ZrTe2 (0001) deposited on CaMg2As2 (0001) by r2SCAN+rVV10 → shortest interatomic distance across the interface 2.90 angstrom, potential step due to the interface dipole 0.97 eV
P-6m2 ZrTe(10-10) on Cmcm Sr2Ta2O7(010) by r2SCAN+rVV10 → shortest interatomic distance across the interface 3.43 angstrom, potential step due to the interface dipole 0.05 eV
GdSb (100) deposited on Y3Al5O12 (100) by r2SCAN+rVV10 → shortest interatomic distance across the interface 2.12 angstrom, potential step due to the interface dipole 0.84 eV
TaAs (001) deposited on RuIn3 (001) by r2SCAN+rVV10 → shortest interatomic distance across the interface 2.62 angstrom, potential step due to the interface dipole 0.37 eV
TiAl3 (001) deposited on orthorhombic BaTiO3 (010) by r2SCAN+rVV10 → shortest interatomic distance across the interface 1.83 angstrom, potential step due to the interface dipole 0.65 eV
Co2Si (100) deposited on YOF (01-12) by r2SCAN+rVV10 → shortest interatomic distance across the interface 1.87 angstrom, potential step due to the interface dipole 0.55 eV
Fm-3m Pt(111) on Cmcm BaZnOS(010) by r2SCAN+rVV10 → shortest interatomic distance across the interface 2.29 angstrom, potential step due to the interface dipole 1.50 eV
Pd (110) deposited on Rb2ZnCl4 (010) by r2SCAN+rVV10 → shortest interatomic distance across the interface 2.35 angstrom, potential step due to the interface dipole 0.80 eV